{"compound": "ZnGePAs", "space_group": "R3m, No. 160", "method": "r²SCAN", "formation energy per atom [eV atom⁻¹]": -0.2}
{"compound": "BaCuAs2", "space_group": "Cmcm, No. 63", "method": "DFT-LDA", "remark": "doubtful: it includes the strain energy of another functional's geometry", "formation energy per atom [eV atom⁻¹]": -0.7}
{"compound": "HfZr2O3", "space_group": "P-62c, No. 190", "method": "r²SCAN", "formation energy per atom [eV atom⁻¹]": -2.9}
{"compound": "Pd3CuAg2", "space_group": "P-3m1, No. 164", "method": "HSE", "formation energy per atom [eV atom⁻¹]": -0.1}
{"compound": "Ni2InSn", "space_group": "P4/mmm", "method": "PET-OMat-S (machine-learned potential)", "formation energy per atom [eV atom⁻¹]": -0.1}
{"compound": "Zr4Ta4CuAu3", "space_group": "I4mm, No. 107", "method": "HSE", "formation energy per atom [eV atom⁻¹]": -0.3}
{"compound": "ordered Ba1.5Sr0.5Ag2Se3", "space_group": "Cm, No. 8", "method": "N12", "formation energy per atom [eV atom⁻¹]": -1.1}
{"compound": "BaSrAg2Se3", "space_group": "Cm", "method": "r²SCAN", "formation energy per atom [eV atom⁻¹]": -1.4}
{"compound": "Ti5Ru", "space_group": "Cmmm", "method": "GGA-PBEsol", "formation energy per atom [eV atom⁻¹]": -0.3}
{"compound": "C2I4S2", "space_group": "P21/c, No. 14", "method": "DFT-LDA", "remark": "doubtful: it includes the strain energy of another functional's geometry", "formation energy per atom [eV atom⁻¹]": 0.2}
{"compound": "BaGa2B2O7", "space_group": "R32, No. 155", "method": "PBEsol+D3(BJ)", "formation energy per atom [eV atom⁻¹]": -2.4}
{"compound": "Sn13C", "space_group": "I-4m2, No. 119", "method": "GGA-PBEsol", "formation energy per atom [eV atom⁻¹]": 0.3}
{"compound": "KRhS2", "space_group": "R-3m, No. 166", "method": "MS2", "remark": "doubtful: it includes the strain energy of another functional's geometry", "formation energy per atom [eV atom⁻¹]": -0.6}
{"compound": "SrAl2SnO6", "space_group": "R-3, No. 148", "method": "GGA-PBEsol", "formation energy per atom [eV atom⁻¹]": -2.7}
{"compound": "BeAg2TiO4", "space_group": "I-42m, No. 121", "method": "GGA-PBEsol", "formation energy per atom [eV atom⁻¹]": -1.8}
{"compound": "LaTiAu2Zn", "space_group": "I-4m2, No. 119", "method": "OFR2", "formation energy per atom [eV atom⁻¹]": -0.5}